First-principles data

BiBa₂SbO₆ (#123) by PBE -> mean density of states in a window of roughly ±0.2 eV centred on E_F 0.160 states/eV per atom
hexagonal close-packed Pd by PBE -> mean density of states in a window of roughly ±0.2 eV centred on E_F 2.394 states/eV per atom, average band velocity magnitude at E_F 2.379 10⁵ m/s, VRH shear modulus G 34.65 GPa, polycrystalline Young's modulus (Hill) 97.28 GPa, C11 227.2 GPa, C12 162.9 GPa; vs lab value: Pd (Fm-3m): shear modulus 43 GPa (polycrystal, 298 K, coarse-grained, ultrasonic); Pd (fcc, Fm-3m): Young's modulus 112 GPa (298 K)